Calculated properties

A B$_\text{i}$ center in IrO$_{2}$ in P4$_{2}$/mnm, no. 136 (B at its preferred site, with 4 O in its coordination shell) was studied in r²SCAN, where its B vibrational energy ħω (lowest of three modes, frozen host lattice) equals 89 meV, its ħω_2 of B in the frozen host (ω$_{1}$ ≤ ω$_{2}$ ≤ ω$_{3}$) equals 101 meV and its highest vibrational mode energy ħω of B (host atoms fixed) equals 101 meV.